Simulation summary

(1 0 0)-oriented C49 titanium disilicide surface in Cmcm, thickness t = 5.3 Å by DFT-r2SCAN (remark: doubtful: it includes the strain energy of another functional's geometry) => surface energy γ 2.23 J/m2
CuSnO2 in P4mm, ultrathin sheet, number of layers: 2 by PBEsol+D3 (remark: doubtful) => DOS within ~0.2 eV of E_F 0.321 states/eV per atom
ZrTiH4 in C2/m, Bi substituting for Zr, 1 in 4 by DFT-PBEsol => substitutional energy 4.42 eV
(0 1 0)-oriented Zr2SiGe surface in P2_1/m, thickness t = 5.8 Å by DFT-PBE => average nearest-neighbor distance 2.598 Å, film thickness t from the outermost nuclear positions 4.228 Å, minimum distance between any two atoms 2.423 Å